DFT results

* gas-phase dissociative electron attachment e⁻ + Sc(NEtMe)2(OH) → Sc(NEtMe)(OH) + NEtMe⁻: B2GP-PLYP-D3(BJ)//ωB97X-D3(BJ) (remark: not checked against measurements) 0 K thermochemical threshold energy 3.21 eV